DFT-r2SCAN predicts that La2FeAuC (P4/mmm) has a permittivity at 633 nm (ε1) of -1.0 and a permittivity at 633 nm (ε2) of 16. DFT-r2SCAN predicts that platinum indium telluride (Pt5InTe) (P4/mmm) has a permittivity at 633 nm (ε1) of -9.2 and a permittivity at 633 nm (ε2) of 31. DFT-r2SCAN predicts that LaAuZn3 (I4mm) has a permittivity at 633 nm (ε1) of -7.9 and a permittivity at 633 nm (ε2) of 11. DFT-r2SCAN predicts that Sc4TiAu5 intermetallic (P4/mmm) has a permittivity at 633 nm (ε1) of -3.5 and a permittivity at 633 nm (ε2) of 6.7. DFT-r2SCAN gives Y2Ir12Si7 (P-3) a permittivity at 633 nm (ε1) of 4.1 and a permittivity at 633 nm (ε2) of 24. DFT-r2SCAN gives ZrPtCuZn intermetallic (F-43m) a permittivity at 633 nm (ε1) of -0.29 and a permittivity at 633 nm (ε2) of 8.3. DFT-r2SCAN predicts that Mg4In5Ga intermetallic (P4/mmm) has a permittivity at 633 nm (ε1) of -40 and a permittivity at 633 nm (ε2) of 22. DFT-r2SCAN predicts that strontium iridium palladium germanide (SrIrPdGe2) (P4/nmm) has a permittivity at 633 nm (ε1) of -11 and a permittivity at 633 nm (ε2) of 10. DFT-r2SCAN predicts that NiRhZn intermetallic (P-3m1) has a permittivity at 633 nm (ε1) of -5.7 and a permittivity at 633 nm (ε2) of 29. DFT-r2SCAN gives La2Zn4Al3Ge (P-4m2) a permittivity at 633 nm (ε1) of -3.1 and a permittivity at 633 nm (ε2) of 29. DFT-r2SCAN predicts that Nb2Pt3 intermetallic (Immm) has a permittivity at 633 nm (ε1) of 1.8 and a permittivity at 633 nm (ε2) of 22. DFT-r2SCAN gives barium palladium tin arsenide (BaPd4SnAs2) (P4/mmm) a permittivity at 633 nm (ε1) of -6.4 and a permittivity at 633 nm (ε2) of 9.5. DFT-r2SCAN gives Ba2Zn6GaAl (C2/m) a permittivity at 633 nm (ε1) of -4.3 and a permittivity at 633 nm (ε2) of 21. DFT-r2SCAN predicts that barium scandium iridium oxide (Ba2ScIrO6) (Fm-3m) has a permittivity at 633 nm (ε1) of 6.4 and a permittivity at 633 nm (ε2) of 1.1. DFT-r2SCAN gives Zr9Mo4Ir (P63/mmc) a permittivity at 633 nm (ε1) of -5.1 and a permittivity at 633 nm (ε2) of 27. DFT-r2SCAN predicts that Mg3Pd3Sn intermetallic (Cmmm) has a permittivity at 633 nm (ε1) of -10 and a permittivity at 633 nm (ε2) of 8.2. DFT-r2SCAN predicts that Zr6Os7Ga16 intermetallic (Fm-3m) has a permittivity at 633 nm (ε1) of -5.2 and a permittivity at 633 nm (ε2) of 20. DFT-r2SCAN gives MnNi2Cu intermetallic (P4/mmm) a permittivity at 633 nm (ε1) of -2.9 and a permittivity at 633 nm (ε2) of 17. DFT-r2SCAN predicts that Ag6InBi intermetallic (P-6m2) has a permittivity at 633 nm (ε1) of -16 and a permittivity at 633 nm (ε2) of 14. DFT-r2SCAN gives Hf2TaPt9 intermetallic (P4/mmm) a permittivity at 633 nm (ε1) of 17 and a permittivity at 633 nm (ε2) of 29. DFT-r2SCAN gives CaAl2Ge2 (P63/mmc) a permittivity at 633 nm (ε1) of 20 and a permittivity at 633 nm (ε2) of 7.4. DFT-r2SCAN gives Ca3Ag2Al intermetallic (P4/mmm) a permittivity at 633 nm (ε1) of -5.9 and a permittivity at 633 nm (ε2) of 7.9. DFT-r2SCAN gives barium platinum tin silicide (Ba2Pt6SnSi) (C2/m) a permittivity at 633 nm (ε1) of 0.99 and a permittivity at 633 nm (ε2) of 21. DFT-r2SCAN gives CrPd3Pt4 (I4/mmm) a permittivity at 633 nm (ε1) of -19 and a permittivity at 633 nm (ε2) of 27.